DFT results

r²SCAN run on Co1 Mn1 Ni1 Pd1 (P3m1), m/n superlattice, m = 3, n = 3 finished: net magnetization = 1.7 μB per atom